compound	space group	case	method	remark	workfunction [eV]
InAg2Sr2(010) surface	No. 15	9.1 Å thin film	LDA	-	2.47
Hf4SiP(101) surface	No. 124	10.1 Å thin film	MVS	-	3.26
InLaMg2Si(100) surface	No. 107	6.6 Å thin film	r²SCAN	-	3.69
Sc2As(001) surface	No. 129	7.4 Å thin film	HSE06	-	2.30
AlAuNb(11-20) surface	No. 187	8.7 Å thin film	HSE06	doubtful: the smearing may have much effect on the result	4.73
NbW4Mo	C2/m	(100) surface, 11.7 Å film	SG4	-	4.20
ZnRh5	-	(101) film, ≈10-Å-thick layer, film plane {331} in the underlying cubic frame, outermost Rh exchanged for Co	LDA	-	4.46
PdYGe2(001) surface	No. 63	4.3 Å thin film	r²SCAN	-	4.33
Sc2ZrN3	-	(001) film, about 10 Å thick ({110} on the underlying cubic axes)	r²SCAN	-	2.20
Ti3In	Pm-3m	(111) surface, 4.7 Å film	HSE06	-	4.07
MoSnIn2O8(100) surface	No. 65	10.0 Å thin film	PBEsol	-	7.42
Pd3Ca2(100) surface	No. 127	3.5 Å thin film	r2SCAN+rVV10+SOC	doubtful	3.12
CuAu5(110) surface	No. 123	6.1 Å thin film	PBEsol	-	5.19
YLaO2	-	(11-20) film, ~13 Å thick, indexed on the ordered crystal's axes, outermost La replaced by Sc	HSE12+SOC	doubtful: this k-mesh is coarse for a metal	2.36
Co2La6N(010) surface	No. 12	3.8 Å thin film	r²SCAN	-	2.26
Sr2AlO4	I4/mmm	(001) surface, 6.2 Å film	PBEsol	-	4.18